With hybrid DFT (HSE06), we obtain for MgZrNi2 (space group P4/mmm) (remark: without LO-TO splitting) a highest Γ-point phonon frequency of 283 cm⁻¹.
Calculations on KLi2F3 (space group Immm, No. 71) with hybrid DFT (HSE06) (remark: without LO-TO splitting) yield a highest Γ-point phonon frequency of 472 cm⁻¹.
Calculations on ScZrTi2As2 (space group I4mm, No. 107) (with the lattice vectors of ScZrTi2Sb2) with hybrid DFT (HSE06) (remark: without LO-TO splitting) yield a highest Γ-point phonon frequency of 272 cm⁻¹.
With HSEsol, we obtain for B2 NiMn (space group Pm-3m, No. 221) (-0.8% [110] uniaxial strain) (remark: without LO-TO splitting) a highest Γ-point phonon frequency of 271 cm⁻¹.